Calculated properties

ωB97M-V//PBE0-D3(BJ) run on gas-phase reaction Al(NEtMe)3 + H2S → Al(NEtMe)2(SH) + HNEtMe (remark: not checked against measurements) finished: ΔH(298 K) of reaction = -30.3 kJ mol⁻¹, G(products) − G(reactants) at 298 K and 1 bar = -40 kJ mol⁻¹, G(products) − G(reactants) at 500 K and 1 bar = -48 kJ mol⁻¹, G(products) − G(reactants) at 700 K and 1 bar = -57 kJ mol⁻¹
r2SCAN-D4//PBE0-D3(BJ) run on gas-phase reaction In(hfac) + H2O → In(OH) + Hhfac, hfac: hexafluoroacetylacetonato (remark: not checked against measurements) finished: ΔH(298 K) of reaction = 95.7 kJ mol⁻¹
ωB97M-V//ωB97X-D3(BJ) run on gas-phase reaction Hf(CH3)2Cp2 + Si(OH)2(OSiH3)2 → Hf(OSi(OH)(OSiH3)2)(CH3)2Cp + CpH, second reactant: a molecular model of a geminal silanol; surface modeled: silica (remark: not checked against measurements) finished: molar reaction enthalpy ΔrH at T = 298 K = -13.8 kJ mol⁻¹, Gibbs free energy of reaction at 100 °C and 1 bar = -17.2 kJ mol⁻¹, Gibbs free energy of reaction at 200 °C and 1 bar = -16.9 kJ mol⁻¹, Gibbs free energy of reaction at 300 °C and 1 bar = -16.2 kJ mol⁻¹, Gibbs free energy of reaction at 400 °C and 1 bar = -15.4 kJ mol⁻¹
PBE0-D3(BJ) run on the gas-phase reaction Al(OEt)3 + HF → AlF(OEt)2 + EtOH (remark: not checked against measurements) finished: ΔH(298 K) of reaction = -43.8 kJ mol⁻¹, reaction entropy at 298 K and 1 bar = 39 J/(mol K)
PBE0-D3(BJ) run on gas-phase reaction Zn(NiPr2)2 → Zn(NHiPr)(NiPr2) + propene (remark: not checked against measurements) finished: ΔH(298 K) of reaction = 85.5 kJ mol⁻¹, reaction entropy at 298 K and 1 bar = 199 J/(mol K)
ωB97M-V//ωB97X-D3(BJ) run on the gas-phase ligand exchange Al(CH3CH(CH3)O)(CH3)2 + AlCl3 → Al(CH3CH(CH3)O)(CH3)Cl + Al(CH3)Cl2 (remark: not checked against measurements) finished: molar reaction enthalpy ΔrH at T = 298 K = -29.8 kJ mol⁻¹, Gibbs free energy of reaction at 100 °C and 1 bar = -27.8 kJ mol⁻¹, Gibbs free energy of reaction at 200 °C and 1 bar = -27.3 kJ mol⁻¹, Gibbs free energy of reaction at 300 °C and 1 bar = -26.8 kJ mol⁻¹, Gibbs free energy of reaction at 400 °C and 1 bar = -26.2 kJ mol⁻¹
CCSD(T)//ωB97X-D3(BJ) run on gas-phase silyl group transfer between Al(CH3)2Cl and SiH4 producing Al(SiH3)(CH3)2 and HCl (remark: not checked against measurements) finished: molar reaction enthalpy ΔrH at T = 298 K = 171.3 kJ mol⁻¹
PBE0-D3(BJ)//ωB97X-D3(BJ) run on gas-phase ligand-exchange reaction MoOF4 + Si2H6 → MoH(O)F3 + SiH3SiH2F (remark: not checked against measurements) finished: molar reaction enthalpy ΔrH at T = 298 K = -0.1 kJ mol⁻¹